First-principles data

GW (G0W0 from PBE) gives HgZnS2 (P3m1) (+1.6% uniaxial strain along [0001]) a calculated minimum direct band gap of 0.825 eV.